Simulation summary

With r2SCAN, we obtain for a neutral sulfur monovacancy (VS) in La3N2S in P-3m1 (24 atoms/cell) an electronic DOS in a window of about ±0.4 eV centered on the Fermi energy of 0.379 states/eV per atom.